r2SCAN run on FeRhPdPt (space group I-4m2) finished: resistivity times mean free path along worst axis = 13.5 ×10⁻¹⁶ Ω m², spin polarisation of current = 34 %